Computed values

Formula & Case & Method & Remark & Result \\
\hline
amorphous InGaO_x (In/Ga = 1/2) & Ga atom (bonded to 4 O and 1 H; to 4 O without the defect; 1.97 Å from the defect) at an O vacancy holding two H (charge +2; as one H on metal and a hydroxyl; the missing O was bonded to 3 Ga; nearest metals Ga at 2.0 Å, Ga at 2.1 Å, Ga at 2.3 Å, Ga at 2.8 Å and Ga at 3.1 Å) & r²SCAN & such values missed their lab check; a learned potential made the glass & C_Q (e²qQ/h) of ⁷¹Ga 23.1 MHz; quadrupolar asymmetry 0.85 \\
amorphous Ga-Zn oxide (Ga:Zn = 1:1) & Ga atom (bonded to 5 O; 3.04 Å from the defect) at an O vacancy holding two H (charge +2; as one H on metal and a hydroxyl; the missing O was bonded to 1 Ga and 2 Zn; nearest metals Ga at 1.7 Å, Zn at 2.1 Å, Zn at 2.1 Å, Zn at 2.9 Å and Zn at 3.8 Å) & HSE06 on r2SCAN geometries & such values missed their lab check; a learned potential made the glass & C_Q (e²qQ/h) of ⁷¹Ga 7.6 MHz \\
amorphous In-Ga oxide (In:Ga = 1:5) & Ga atom (bonded to 5 O; to 6 O without the defect; 2.33 Å from the defect) at an O vacancy (charge +2; the missing O was bonded to 3 Ga; nearest metals Ga at 2.0 Å, Ga at 2.0 Å, Ga at 2.3 Å, Ga at 2.8 Å and Ga at 3.0 Å) & r²SCAN & such values missed their lab check; a learned potential made the glass & C_Q (e²qQ/h) of ⁷¹Ga -16.3 MHz; quadrupolar asymmetry 0.55 \\
amorphous GaZnO_x (Ga/Zn = 2/1) & Ga atom (neighbours O at 1.88, 1.90, 1.98 and 2.01 Å; H at 1.65 Å; nearest metal Ga at 2.95 Å; 1.65 Å from the defect) at an O vacancy holding two H (charge +2; as one H on metal and a hydroxyl; the missing O was bonded to 2 Ga and 1 Zn; nearest metals Zn at 1.7 Å, Ga at 1.8 Å, Ga at 3.1 Å, Ga at 3.3 Å and Ga at 3.3 Å) & HSE06 on r2SCAN geometries & such values missed their lab check; a learned potential made the glass; includes a lasting rearrangement of the glass & C_Q (e²qQ/h) of ⁷¹Ga -11.8 MHz; quadrupolar asymmetry 0.52 \\
non-crystalline Ga2O3 & Ga atom (bonded to 5 O at 1.87 to 2.06 Å), quenched, defect-free, sample ID 7 & LAK on r2SCAN geometries & such values missed their lab check; a learned potential made the glass & C_Q (e²qQ/h) of ⁷¹Ga -20.2 MHz \\
non-crystalline In–Ga–Zn oxide with [In]:[Ga]:[Zn] = 2:1:2 & Ga atom (bonded to 5 O; to 4 O without the defect; 3.20 Å from the defect) at an O vacancy (charge 0; the missing O was bonded to 2 In and 1 Ga; nearest metals In at 1.5 Å, In at 2.0 Å, Ga at 2.1 Å, Ga at 3.2 Å and Zn at 3.4 Å) & LAK on r2SCAN geometries & such values missed their lab check; a learned potential made the glass & C_Q (e²qQ/h) of ⁷¹Ga 17.2 MHz \\
amorphous In-Ga-Zn oxide (In:Ga:Zn = 1:2:1) & Ga atom (bonded to 5 O at 1.89 to 1.97 Å), defect-free, quenched sample 7 & LAK on r2SCAN geometries & such values missed their lab check; a learned potential made the glass & C_Q (e²qQ/h) of ⁷¹Ga -9.8 MHz \\
amorphous In-Ga-Zn oxide (In:Ga:Zn = 2:3:1) & Ga atom (bonded to 4 O at 1.81 to 1.87 Å) (the lower in coupling of 2 such), defect-free, quenched sample 4 & r2SCAN with semicore states & such values missed their lab check; a learned potential made the glass & C_Q (e²qQ/h) of ⁷¹Ga -17.7 MHz \\
non-crystalline In–Ga–Zn oxide with [In]:[Ga]:[Zn] = 1:4:1 & Ga atom (bonded to 4 O; 3.77 Å from the defect) at an O vacancy (charge 0; the missing O was bonded to 1 Ga and 2 Zn; nearest metals Zn at 1.5 Å, Ga at 1.7 Å, Zn at 1.9 Å, Ga at 3.2 Å and In at 3.6 Å) & LAK on r2SCAN geometries & such values missed their lab check; a learned potential made the glass; includes a lasting rearrangement of the glass; the sign means little, as η is near 1 & C_Q (e²qQ/h) of ⁷¹Ga -24.2 MHz \\
amorphous GaZnO_x (Ga/Zn = 5/1) & Ga atom (bonded to 5 O at 1.86 to 2.17 Å), quenched, defect-free, sample ID 5 & LAK on r2SCAN geometries & such values missed their lab check; a learned potential made the glass & C_Q (e²qQ/h) of ⁷¹Ga -19.2 MHz \\
amorphous InGaZnO4 & Ga atom (bonded to 4 O; 3.91 Å from the defect) at an O vacancy holding one H (charge -1; as H on metal; the missing O was bonded to 1 In, 2 Ga and 1 Zn; nearest metals Zn at 1.9 Å, Ga at 1.9 Å, In at 2.5 Å, Ga at 2.9 Å and Ga at 3.1 Å) & LAK on r2SCAN geometries & such values missed their lab check; a learned potential made the glass; it may ionize in a larger cell; metals trap two of the electrons, and in HSE06 such forms are almost never as stable as charge +1; includes a lasting rearrangement of the glass & C_Q (e²qQ/h) of ⁷¹Ga 12.1 MHz \\
amorphous InGaO_x (In/Ga = 3/1) & Ga atom (bonded to 6 O; 3.39 Å from the defect) at an O vacancy (charge +2; the missing O was bonded to 4 In; nearest metals In at 2.5 Å, In at 2.6 Å, In at 2.7 Å, In at 2.8 Å and Ga at 2.9 Å) & r²SCAN & such values missed their lab check; a learned potential made the glass & C_Q (e²qQ/h) of ⁷¹Ga 12.1 MHz; quadrupolar asymmetry 0.43 \\